Compound & Space group & Case & Method & Remark & Result \\
\hline
C10H14O4Pt & P-1 & at 4 GPa & rVV10 & doubtful: the cell isn't fully relaxed & average electron effective mass 2.53 m₀ \\
Mg2ZnAs2 & Ibam & +3% uniaxial strain along [001] & r²SCAN & - & d_max from As to its first coordination shell 2.924 Å; ⟨ε_⊥⟩ -1.039 % \\
La2Li3AlPb4 & P-4m2 & - & r²SCAN & - & ΔH_f -0.6 eV/atom \\
Pt4SSe9V & P3m1 & - & HSE12s & - & calculated electronic band gap 0.0 eV \\